Simulation summary

r2SCAN gives AlMg₂LiGe₂ [P4̄m2] a modulus of elasticity in shear of 49 GPa and an elastic modulus (E) of 114 GPa.